Task: estimate the r2SCAN+rVV10 result for Rb(NH3)2Te (C2/c).
Answer: states at Fermi level with spin-orbit coupling 0.011 per eV per atom

Q: What does r²SCAN give for WRhPt (I4mm)?
A: The states at Fermi level with spin-orbit coupling is 0.71 per eV per atom and the cohesive energy with spin-orbit coupling is 6.23 eV/atom.